{"compound": "PtNi3", "space_group": "C2/m, #12", "system": "(010) slab, film 6.5 angstroms in thickness", "method": "DFT (PBEsol)", "electron work function [eV]": 4.78}
{"compound": "Sr4Cu2Al3", "space_group": "C2/m, #12", "system": "(110) slab, film 7.8 angstroms in thickness", "method": "HSE06 hybrid DFT", "electron work function [eV]": 2.46}
{"compound": "NbW4Mo2", "space_group": "Fmm2", "system": "(100) surface, 7.9 Å film", "method": "r2SCAN meta-GGA", "electron work function [eV]": 4.11}
{"compound": "CsCl-type CaPd", "space_group": "Pm-3m, #221", "system": "(110) slab, film 9.8 angstroms in thickness", "method": "r2SCAN+D3(BJ)-ATM", "electron work function [eV]": 3.06}
{"compound": "Sc2Te", "space_group": "C2/m, #12", "system": "(100) slab, film 22.5 angstroms in thickness", "method": "HSE06 hybrid DFT", "electron work function [eV]": 3.65}
{"compound": "Pt2In3", "system": "thin film exposing the (0001) face, ca. 11 Å thick, outermost indium exchanged for tin", "method": "HSE06 hybrid DFT", "electron work function [eV]": 4.29}
{"compound": "Heusler YAg2In", "system": "(110) slab, film 7.3 angstroms in thickness", "method": "r2SCAN+rVV10", "electron work function [eV]": 3.89}
{"compound": "Y6SiTe3S2", "space_group": "C2/m", "system": "(010) surface, 12.2 Å film", "method": "DFT (PBEsol)", "electron work function [eV]": 2.90}
{"compound": "Sc6PtTe2", "space_group": "P-62m", "system": "(10-10) surface, 20.1 Å film", "method": "DFT-LDA", "electron work function [eV]": 2.82}
{"compound": "La3AuAl3Si2", "space_group": "P-62m", "system": "(10-10) surface, 18.7 Å film", "method": "mBEEF", "electron work function [eV]": 2.48}
{"compound": "CrIr3", "space_group": "Pmmn, #59", "system": "(100) slab, film 8.5 angstroms in thickness", "method": "vdW-DF-C09", "remark": "doubtful", "electron work function [eV]": 5.34}
{"compound": "Sc5SiS4", "space_group": "I4/m", "system": "(110) surface, 5.8 Å film", "method": "MS-B86bl", "electron work function [eV]": 2.53}
{"compound": "ScZrRuFe", "space_group": "F-43m", "system": "(110) surface, 11.1 Å film", "method": "vdW-DF-cx", "electron work function [eV]": 4.23}
{"compound": "Ba2SnGe", "space_group": "Amm2", "system": "(010) surface, 10.3 Å film", "method": "MGGAC", "electron work function [eV]": 2.97}
{"compound": "RhPt2", "system": "(001) film, about 12 Å thick, with Ir for the outermost Pt", "method": "HSE06 hybrid DFT", "electron work function [eV]": 5.67}
{"compound": "ZrCoNiZn", "space_group": "F-43m", "system": "(110) surface, 6.3 Å film", "method": "DFT (PBEsol)", "electron work function [eV]": 4.21}
{"compound": "W2NiP3", "space_group": "C2/m", "system": "(100) surface, 18.2 Å film", "method": "r2SCAN meta-GGA", "electron work function [eV]": 4.60}
{"compound": "ScSeCl", "system": "neutral antisite Cl on the Se sublattice (Cl_Se) in a sheet, cell size N_atoms = 36", "method": "DFT-LDA", "remark": "doubtful", "electron work function [eV]": 4.98}
{"compound": "HgBi2", "space_group": "P-3m1, #164", "system": "(10-10) slab, film 3.9 angstroms in thickness", "method": "DFT (PBEsol)", "remark": "doubtful", "electron work function [eV]": 3.91}
{"compound": "FeCoNi3", "space_group": "Cmcm, #63", "system": "(110) slab, film 13.8 angstroms in thickness", "method": "DFT (PBEsol)", "electron work function [eV]": 4.64}
{"compound": "ordered Sr0.5Ca0.5Si2", "space_group": "I-4m2, #119", "system": "(100) slab, film 4.3 angstroms in thickness", "method": "HSE06 hybrid DFT", "electron work function [eV]": 3.22}
{"compound": "Pt4Pd3", "space_group": "Immm, #71", "system": "(010) slab, film 9.8 angstroms in thickness", "method": "HSE06 hybrid DFT", "electron work function [eV]": 5.55}
{"compound": "BaSr4Ca8", "space_group": "C2/m, #12", "system": "(100) slab, film 12.6 angstroms in thickness", "method": "DFT (PBEsol)", "electron work function [eV]": 2.70}
{"compound": "CoAgAl", "space_group": "I4mm, #107", "system": "(110) slab, film 8.2 angstroms in thickness", "method": "r2SCAN meta-GGA", "electron work function [eV]": 4.69}
{"compound": "CoPd2", "space_group": "Immm, #71", "system": "(001) slab, film 4.0 angstroms in thickness", "method": "PBEsol+SOC", "electron work function [eV]": 4.71}
{"compound": "Zr2Ge", "system": "thin film exposing the (100) face, with a thickness of about 8 Å", "method": "GAM", "electron work function [eV]": 3.41}
{"compound": "Hf2TaIr", "space_group": "P4/mmm, #123", "system": "(110) slab, film 9.2 angstroms in thickness", "method": "HSE06 hybrid DFT", "electron work function [eV]": 4.33}
{"compound": "LaSn", "system": "thin film exposing the (001) face, ca. 13 Å thick, outermost lanthanum exchanged for barium", "method": "r2SCAN meta-GGA", "electron work function [eV]": 2.41}
{"compound": "Pd2AuCu2", "system": "(001) film, about 9 Å thick ({110} on the underlying tetragonal axes), with Ni for the outermost Pd", "method": "DFT (PBEsol)", "electron work function [eV]": 4.74}
{"compound": "CrAl12", "system": "thin film exposing the (001) face, ca. 8 Å thick, outermost aluminum exchanged for silicon", "method": "HSEsol", "electron work function [eV]": 4.40}
{"compound": "Ca2Pd6Sb", "space_group": "C2/m, #12", "system": "(100) slab, film 9.5 angstroms in thickness", "method": "r2SCAN meta-GGA", "electron work function [eV]": 3.82}
{"compound": "LaCoGe3", "space_group": "I4mm, #107", "system": "(100) slab, film 6.5 angstroms in thickness", "method": "r2SCAN+rVV10", "electron work function [eV]": 4.05}